{"compound": "tetragonal SrTiO3", "space_group": "I4/mcm", "system": "point defect Os_Ti, charge +3, spin 1/2, about C1 symmetry, nucleus: O with 1 Os at 1.87 Å, 1 Ti at 2.16 Å and 2 Sr at 2.81 to 2.82 Å, 1.87 Å from the atom with the most spin, mean of 2 alike", "method": "PBEsol on HSE06 geometries", "remark": "some of the distortion may be the host's own", "isotropic ¹⁷O HFCC [MHz]": -1.67, "anisotropic ¹⁷O hyperfine coupling constant b (A∥ = a + 2b) [MHz]": -15.3, "Voronoi spin population of the atom [electrons]": 0.106}
{"compound": "hafnon (HfSiO4)", "system": "(Al_Si–P_Si) defect complex, charge -1, spin 1/2, about C1 symmetry, nucleus: O with 1 P at 1.60 Å and 2 Hf at 2.24 to 2.27 Å, 1.6 Å from the atom with the most spin", "method": "DD-PBE0 on HSE06 geometries", "remark": "this charge is never the stable one", "isotropic ¹⁷O HFCC [MHz]": -15.4, "anisotropic ¹⁷O hyperfine coupling constant b (A∥ = a + 2b) [MHz]": -3.89, "quadrupolar coupling constant χ of oxygen-17 [MHz]": -5.99, "Voronoi spin population of the atom [electrons]": 0.023}
{"compound": "α-quartz GeO2", "system": "point defect Mg_Ge, charge +2, spin 2, about C1 symmetry, nucleus: O with 1 Ge at 1.82 Å and 1 Mg at 2.13 Å, 3.07 Å from the atom with the most spin, mean of 3 alike", "method": "r²SCAN on HSE06 geometries", "remark": "a lower, rearranged state exists; the ground state is unsure; in a test radical the isotropic part was over 25% off the all-electron value", "isotropic ¹⁷O HFCC [MHz]": -25.6, "anisotropic ¹⁷O hyperfine coupling constant b (A∥ = a + 2b) [MHz]": -31.8}
{"compound": "β-Ga2O3", "system": "point defect Cd_Ga, charge 0, spin 1/2, on the Ga site with 6 O at a mean 2.00 Å, about C1 symmetry, nucleus: O with 2 Ga at 1.81 to 1.90 Å and 1 Cd at 2.17 Å, 3.42 Å from the atom with the most spin", "method": "PBEsol on HSE06 geometries", "isotropic ¹⁷O HFCC [MHz]": -3.08, "anisotropic ¹⁷O hyperfine coupling constant b (A∥ = a + 2b) [MHz]": -11.7, "quadrupolar coupling constant χ of oxygen-17 [MHz]": 4.25, "Voronoi spin population of the atom [electrons]": 0.075}
{"compound": "anatase TiO2", "space_group": "I41/amd", "system": "point defect Co_Ti, charge +1, spin 1, about Cs symmetry, nucleus: O with 3 Ti at 1.92 to 1.99 Å, 4.22 Å from the atom with the most spin, mean of 2 alike", "method": "HSE", "remark": "a lower, rearranged state exists", "isotropic ¹⁷O HFCC [MHz]": -3.15, "anisotropic ¹⁷O hyperfine coupling constant b (A∥ = a + 2b) [MHz]": -2.43, "quadrupolar coupling constant χ of oxygen-17 [MHz]": -1.20, "quadrupolar asymmetry parameter η_Q": 0.75, "Voronoi spin population of the atom [electrons]": 0.026, "N_s↑ − N_s↓ in the atom's PAW sphere [electrons]": 0.001}
{"compound": "monoclinic HfO2", "system": "(Mg_Hf–Si_Hf) defect complex, charge -1, spin 1/2, about C1 symmetry, nucleus: O with 1 O at 2.08 Å and 3 Hf at 2.09 to 2.15 Å, 2.08 Å from the atom with the most spin", "method": "r²SCAN on HSE06 geometries", "remark": "this charge is never the stable one; in a test radical the isotropic part was over 25% off the all-electron value", "isotropic ¹⁷O HFCC [MHz]": -98.3, "anisotropic ¹⁷O hyperfine coupling constant b (A∥ = a + 2b) [MHz]": -72.3}
{"compound": "HfZrO4", "space_group": "Pc", "system": "point defect Cr_Hf, polar orthorhombic phase, Hf and Zr in alternate (001) planes, charge 0, spin 1, about C1 symmetry, nucleus: O with 1 Cr at 1.97 Å, 2 Zr at 2.15 to 2.28 Å and 1 Hf at 2.40 Å, 1.97 Å from the atom with the most spin", "method": "r²SCAN on HSE06 geometries", "remark": "in a test radical the isotropic part was over 25% off the all-electron value", "isotropic ¹⁷O HFCC [MHz]": 3.21, "anisotropic ¹⁷O hyperfine coupling constant b (A∥ = a + 2b) [MHz]": 4.09}
{"compound": "α-quartz SiO2", "system": "point defect Ir_Si, charge -1, spin 1, about C2 symmetry, nucleus: O with 2 Si at 1.60 to 1.62 Å, 4.34 Å from the atom with the most spin, mean of 2 alike", "method": "HSE", "isotropic ¹⁷O HFCC [MHz]": -1.21, "anisotropic ¹⁷O hyperfine coupling constant b (A∥ = a + 2b) [MHz]": -0.38, "quadrupolar coupling constant χ of oxygen-17 [MHz]": -4.96, "quadrupolar asymmetry parameter η_Q": 0.38, "Voronoi spin population of the atom [electrons]": 0.004, "p contribution to the site's PAW-sphere spin magnetisation [electrons]": 0.003}
{"compound": "MgO", "system": "point defect Hf_Mg, charge 0, spin 1, about C2h symmetry, nucleus: O with 6 Mg at 2.07 to 2.11 Å, 4.74 Å from the atom with the most spin, mean of 4 alike", "method": "PBEsol on HSE06 geometries", "remark": "another electronic state than HSE06's; not a gapped ground state in this method", "isotropic ¹⁷O HFCC [MHz]": -11.3, "anisotropic ¹⁷O hyperfine coupling constant b (A∥ = a + 2b) [MHz]": -0.09, "quadrupolar coupling constant χ of oxygen-17 [MHz]": 0.29, "Voronoi spin population of the atom [electrons]": 0.005}
{"compound": "alpha-Al2O3", "space_group": "R-3c", "system": "Au on Al's site, charge -1, spin 1/2, about C1 symmetry, nucleus: O with 3 Al at 1.78 to 1.90 Å and 1 Au at 2.42 Å, 2.42 Å from the atom with the most spin", "method": "DD-PBE0 on HSE06 geometries", "isotropic ¹⁷O HFCC [MHz]": 7.53, "anisotropic ¹⁷O hyperfine coupling constant b (A∥ = a + 2b) [MHz]": 0.63, "quadrupolar coupling constant χ of oxygen-17 [MHz]": 3.28, "Voronoi spin population of the atom [electrons]": -0.009}
{"compound": "bixbyite Y2O3", "system": "(N_O–V_O) defect complex, charge 0, spin 1/2, about C1 symmetry, nucleus: O with 4 Y at 2.23 to 2.30 Å, 2.23 Å from the atom with the most spin", "method": "HSE", "isotropic ¹⁷O HFCC [MHz]": -7.79, "anisotropic ¹⁷O hyperfine coupling constant b (A∥ = a + 2b) [MHz]": -1.57, "quadrupolar coupling constant χ of oxygen-17 [MHz]": -0.79, "quadrupolar asymmetry parameter η_Q": 0.46, "Voronoi spin population of the atom [electrons]": 0.010, "N_s↑ − N_s↓ in the atom's PAW sphere [electrons]": 0.001}
{"compound": "ZrSiO4", "space_group": "I41/amd", "system": "La on Zr's site next to interstitial H, charge -1, spin 1/2, about C1 symmetry, nucleus: O with 1 H at 0.99 Å, 1 Si at 1.68 Å, 1 Zr at 2.36 Å and 1 La at 2.57 Å, 2.36 Å from the atom with the most spin", "method": "r²SCAN on HSE06 geometries", "remark": "this charge is never the stable one; in a test radical the isotropic part was over 25% off the all-electron value", "isotropic ¹⁷O HFCC [MHz]": 1.25, "anisotropic ¹⁷O hyperfine coupling constant b (A∥ = a + 2b) [MHz]": -0.62}
{"compound": "baddeleyite (ZrO2)", "system": "(Cl_O–La_Zr) defect complex, charge +1, spin 1/2, on the O site with 3 Zr at a mean 2.09 Å, about C1 symmetry, nucleus: O with 3 Zr at 2.22 to 2.32 Å and 1 Cl at 2.35 Å, with the most spin", "method": "PBEsol on HSE06 geometries", "remark": "this charge is never the stable one", "isotropic ¹⁷O HFCC [MHz]": -26.9, "anisotropic ¹⁷O hyperfine coupling constant b (A∥ = a + 2b) [MHz]": -86.6, "quadrupolar coupling constant χ of oxygen-17 [MHz]": -8.69, "Voronoi spin population of the atom [electrons]": 0.567}
{"compound": "hexagonal La2O3", "system": "(V_O–H_i) defect complex, charge -3, spin 1, on the O site with 4 La at a mean 2.39 Å, about C3v symmetry, nucleus: O with 4 La at 2.34 to 2.43 Å, 2.39 Å from the atom with the most spin, mean of 6 alike", "method": "PBEsol on HSE06 geometries", "remark": "not fully relaxed", "isotropic ¹⁷O HFCC [MHz]": -0.66, "anisotropic ¹⁷O hyperfine coupling constant b (A∥ = a + 2b) [MHz]": -0.70, "quadrupolar coupling constant χ of oxygen-17 [MHz]": 0.60, "Voronoi spin population of the atom [electrons]": 0.040}
{"compound": "bixbyite In2O3", "system": "point defect N_i, charge +2, spin 1/2, about C1 symmetry, nucleus: O with 1 N at 1.34 Å and 2 In at 2.27 to 2.32 Å, 1.34 Å from the atom with the most spin", "method": "DD-PBE0 on HSE06 geometries", "isotropic ¹⁷O HFCC [MHz]": -16.8, "anisotropic ¹⁷O hyperfine coupling constant b (A∥ = a + 2b) [MHz]": -28.1, "quadrupolar coupling constant χ of oxygen-17 [MHz]": -11.3, "Voronoi spin population of the atom [electrons]": 0.154}
{"compound": "BN", "space_group": "F-43m", "system": "C on N's site next to O on N's site, charge +1, spin 1/2, about C1 symmetry, nucleus: O with 4 B at 1.61 to 1.67 Å, part of the defect, 2.58 Å from the atom with the most spin", "method": "r²SCAN on HSE06 geometries", "remark": "in a test radical the isotropic part was over 25% off the all-electron value", "isotropic ¹⁷O HFCC [MHz]": 0.70, "anisotropic ¹⁷O hyperfine coupling constant b (A∥ = a + 2b) [MHz]": -0.43}
{"compound": "Si2N2O", "space_group": "Cmc21", "system": "Co on Si's site, charge 0, spin 5/2, about C1 symmetry, nucleus: O with 1 Si at 1.60 Å and 1 Co at 1.78 Å, 1.78 Å from the atom with the most spin", "method": "PBEsol on HSE06 geometries", "isotropic ¹⁷O HFCC [MHz]": -16.9, "anisotropic ¹⁷O hyperfine coupling constant b (A∥ = a + 2b) [MHz]": -2.12, "quadrupolar coupling constant χ of oxygen-17 [MHz]": -3.15, "Voronoi spin population of the atom [electrons]": 0.311}
{"compound": "rutile SnO2", "space_group": "P42/mnm", "system": "Al on Sn's site next to N on O's site, charge -1, spin 1/2, about C2v symmetry, nucleus: O with 1 Al at 1.97 Å and 2 Sn at 2.04 to 2.05 Å, 2.79 Å from the atom with the most spin, mean of 4 alike", "method": "HSE", "isotropic ¹⁷O HFCC [MHz]": -2.83, "anisotropic ¹⁷O hyperfine coupling constant b (A∥ = a + 2b) [MHz]": -2.18, "quadrupolar coupling constant χ of oxygen-17 [MHz]": 5.99, "quadrupolar asymmetry parameter η_Q": 0.43, "Voronoi spin population of the atom [electrons]": 0.010, "p contribution to the site's PAW-sphere spin magnetisation [electrons]": 0.009}